Bi4Se2S (space group R-3m, #166)
functional: rVV10
elastic modulus C33: 43.78 GPa
elastic modulus C44: 23.71 GPa
Poisson's ratio (Voigt–Reuss–Hill average): 0.300

MgLaPtGe2 (space group I-4m2, #119)
functional: PBEsol
elastic modulus C33: 172.2 GPa
elastic modulus C44: 67.98 GPa
Poisson's ratio (Voigt–Reuss–Hill average): 0.262
longitudinal acoustic velocity (polycrystalline average): 4.576 km/s
polycrystalline transverse sound velocity: 2.601 km/s
θD^el: 319.4 K